Calculated properties

TASK run on foordite tin niobate finished: theoretical TASK band gap indirectness (E_dir − Eg) = 0.10 eV
TASK run on m-hafnium(IV) oxide finished: theoretical TASK band gap indirectness (E_dir − Eg) = 0.07 eV
TASK run on Ba₃Sc₂F₁₂ in P4/mbm finished: theoretical TASK band gap indirectness (E_dir − Eg) = 0.00 eV
TASK run on Lu2TiO5 in Cmcm finished: theoretical TASK band gap indirectness (E_dir − Eg) = 0.11 eV
TASK run on SiPN₃ in Pmn2₁ finished: theoretical TASK band gap indirectness (E_dir − Eg) = 0.19 eV
TASK run on K₃Ag₃P₂ in R3̄m finished: theoretical TASK band gap indirectness (E_dir − Eg) = 0.00 eV
TASK run on 2H-SnS2 in P-3m1 finished: theoretical TASK band gap indirectness (E_dir − Eg) = 0.48 eV
TASK run on Cu₂Ga₂SeS₃ in C2 finished: theoretical TASK band gap indirectness (E_dir − Eg) = 0.00 eV
TASK run on LHO pyrochlore finished: theoretical TASK band gap indirectness (E_dir − Eg) = 0.07 eV
TASK run on Cu2CdSnSeS3 in Cm finished: theoretical TASK band gap indirectness (E_dir − Eg) = 0.00 eV
TASK run on K₃AuGe₄ in Pmmn finished: theoretical TASK band gap indirectness (E_dir − Eg) = 0.13 eV
TASK run on Mg₂Zn₃SeS₄ in Cm finished: theoretical TASK band gap indirectness (E_dir − Eg) = 0.00 eV